Q: What does LDA give for V2Mn3Al in P-3m1 (remark: the magnetic order is undecided)?
A: The magnetization M is 0.2 μB per atom.

Q: What does r2SCAN give for the tungsten germanide W₇Ge₃ in P3̄m1?
A: The magnetization M is 0.0 μB per atom.

Task: estimate the r²SCAN+U result for CoFeSc₂GaO₇ in Pmma.
Answer: magnetization M 0.0 μB per atom

Q: What does HSE06 give for CsFeSiO4 in Pmc21?
A: The magnetization M is 0.0 μB per atom.

Q: What does r2SCAN give for iron digermanide (FeGe₂) in Pmmm?
A: The magnetization M is 0.6 μB per atom.

Task: estimate the r²SCAN+rVV10 result for CuPt-ordered Ga2SbAs in R3m.
Answer: magnetization M 0.0 μB per atom

Task: estimate the r²SCAN+rVV10 result for BaTeO₂(SO₄) in P2₁.
Answer: magnetization M 0.0 μB per atom

Task: estimate the r2SCAN result for Tl₂SrAs₂O₇ in R3̄m.
Answer: magnetization M 0.0 μB per atom

Q: What does r²SCAN+U give for SrMnSi₂O₆ in I4/m?
A: The magnetization M is 0.0 μB per atom.

Task: estimate the r2SCAN result for the strontium cadmium hafnium oxide SrCdHf₂O₆ in Cmcm.
Answer: magnetization M 0.0 μB per atom

Task: estimate the r2SCAN result for Ag2AlBO4 in Pca21.
Answer: magnetization M 0.0 μB per atom

Q: What does r²SCAN+rVV10 give for CdAl3Sb5 in P63/mmc?
A: The magnetization M is 0.0 μB per atom.

Q: What does r²SCAN+rVV10 give for Ba₅GeN₂ in P2₁/m (remark: the magnetic order is undecided)?
A: The magnetization M is 0.1 μB per atom.

Task: estimate the r²SCAN+U result for double perovskite Ca₂FeOsO₆.
Answer: magnetization M 0.2 μB per atom

Q: What does r²SCAN+rVV10 give for the promethium tantalum bromide PmTaBr₈ in P2/c (remark: 4f moments left out)?
A: The magnetization M is 0.0 μB per atom.

Task: estimate the r²SCAN+rVV10 result for the magnesium tin oxide Mg₄SnO₅ in I4.
Answer: magnetization M 0.0 μB per atom